{"compound": "am-HfO2 with a surface F concentration of 6.7 at./nm²", "system": "C atom (bonded to 3 H and N; one of 8 alike) of intact adsorbed Hf(NMe2)4, coverage 0.84 per nm²", "method": "PBEsol ΔSCF on r2SCAN+rVV10 geometries", "remark": "its lab check passed, but had no case like this; one small patch, and a learned potential made the glass; the surface is metastable, as it has a lower form", "C 1s binding energy (referenced to the vacuum level of the adsorbate-free surface, calibrated to one measured line) [eV]": 291.49}
{"compound": "grain-boundary diffusion of Cu along the Σ11 (113)[1-10] symmetric tilt boundary of fcc Ir", "method": "RPBE", "remark": "the same calculation in r2SCAN missed its lab check", "activation enthalpy of diffusion in the [1-10] direction, including any defect formation enthalpy [eV]": 2.51, "activation enthalpy of diffusion in the [33-2] direction, including any defect formation enthalpy [eV]": 3.54, "activation energy difference relative to bulk diffusion, along the easiest direction [eV]": -1.30, "segregation-corrected activation energy difference, Qgb + E_seg − Q_bulk (easiest direction) [eV]": -1.50}
{"compound": "ZrO2(-111) (monoclinic, hydroxylated, bridging OH at 4.5 nm⁻²)", "system": "C atom (bonded to 3 H and C; one of 3 alike) of intact adsorbed (3-aminopropyl)triethoxysilane, coverage 0.75 per nm²", "method": "HSE06 ΔSCF on r2SCAN+rVV10 geometries", "remark": "its lab check passed, but had no case like this; a bond of the surface opens", "C 1s binding energy (referenced to the vacuum level of the adsorbate-free surface, calibrated to one measured line) [eV]": 290.03}
{"compound": "α-cristobalite SiO2(101) with 4.9 single silanols per nm²", "system": "band of the torsion of OH bonded to Si (mixed with the rock of CH3 bonded to N; the higher in wavenumber of 2 such; one mode per cell) at the reacting site after the step Al-O-H* + Hf(NMe2)4 → Al-O-Hf(NMe2)3* + HNMe2 (earlier: AlMe3 monomer binds at O-H and loses Me as CH4, then H2O replaces the grafted group's Me with OH, releasing CH4 (twice)), 1.6 nm² cell", "method": "r2SCAN+rVV10", "remark": "such values missed their lab check in r2SCAN+rVV10; the product may have lower forms", "band position (harmonic approximation) [cm-1]": 1195}
{"compound": "InGaZnO4 in non-crystalline form", "system": "one Ar atom, at one cell's lowest site, centred 2.1 Å from the nearest atom of the undisturbed glass, closest contact Ar to O 2.70 Å, at rest", "method": "r2SCAN+rVV10", "remark": "a learned potential made the glass; bonds of the glass change", "highest harmonic frequency of the guest (host atoms fixed) [cm-1]": 250, "2nd largest harmonic wavenumber of the guest species with the host immobilized [cm-1]": 170, "3rd highest harmonic frequency from the guest-only partial Hessian [cm-1]": 130}
{"compound": "(2×1) dimer reconstruction of silicon (100) bearing one chemisorbed hydrogen atom on each dimer atom", "system": "reaction Si-H* + Ge(NMe2)4 → Si-Ge(NMe2)3* + HNMe2 (ligand exchange on a hydrogen-ended surface), 1.18 nm² cell", "method": "HSE06-D3(BJ)//r2SCAN+rVV10", "remark": "its k-points omit Γ, so the gap may be too wide", "theoretical thin-slab band gap including surface states before the reaction [eV]": 2.12, "energy of the slab's highest occupied state with respect to vacuum prior to reaction [eV]": -5.50, "vacuum-referenced LUMO level of the slab prior to the reaction [eV]": -3.38, "theoretical post-reaction bandgap of the thin slab with surface states included and any volatile product desorbed [eV]": 2.13, "position of the slab's highest filled level on the vacuum scale following the reaction and release of any volatile product [eV]": -5.27, "energy of the slab's lowest unoccupied state relative to the vacuum level after reaction and removal of any gas-phase product [eV]": -3.15}
{"compound": "w-aluminum nitride", "system": "oxygen at an interstitial site, net spin 1 μB at charge -1 and 0 μB at charge -2, in a metastable form at charge -2", "method": "DD-r2SCAN", "remark": "one charge is never the lowest (negative U)", "ΔQ (-1/-2) [amu^½ Å]": 3.53, "ΔR_max between charge states -1 and -2 [Å]": 0.66}